Calculated properties

When Ru substituting for Sr in tetragonal SrTiO3 (I4/mcm) (1 in 8) is calculated with GGA-PBEsol, the substitution energy E_sub is 9.5 eV.
We ran AM05 on a selenium-for-phosphorus substitution (SeP) (next to 4 In) in In4AlP4Sb (I-4m2) (1/12 substitution) (remark: doubtful: it includes the strain energy of another functional's geometry) and found that its substitution energy E_sub is 0.2 eV.
We ran r2SCAN+rVV10 on a lithium-for-silver substitution (LiAg) in Ba2AgZn4Al3 (P-4m2) (1/4 substitution) and found that its substitution energy E_sub is 0.0 eV.
We ran OFR2 on a lead-for-gallium substitution (PbGa) (10-fold site) in ScPdGa4 (P21/m) (1/16 substitution) (remark: doubtful: it includes the strain energy of another functional's geometry) and found that its substitution energy E_sub is 0.8 eV.
We ran optPBE-vdW on a gold-for-silicon substitution (AuSi) in D03 triiron silicide (1/8 substitution) (remark: doubtful: it includes the strain energy of another functional's geometry) and found that its substitution energy E_sub is 2.5 eV.
When Ge substituting for P in Cu3PSe4 (I-42m) (1 in 4) is calculated with HSE (remark: doubtful: it includes the strain energy of another functional's geometry), the substitution energy E_sub is -0.3 eV.
We ran PET-OMAD-S (machine-learned potential) on a tantalum-for-zirconium substitution (TaZr) in Zr2Pd9Zn (P4/mmm) (1/4 substitution) and found that its substitution energy E_sub is 1.1 eV.
When a gold-for-titanium substitution (AuTi) in titanium monosulfide (P-6m2) (1/18 substitution) is calculated with SG4 (remark: doubtful: it includes the strain energy of another functional's geometry), the substitution energy E_sub is 4.7 eV.